Formula & Symmetry & Method & Remark & E_mix (ref. NiSn2 and NiIn2, both Fm-3m) [meV atom⁻¹] \\
\hline
Ni4In5Sn3 & P-43m & GGA-PBEsol & doubtful & -21.00 \\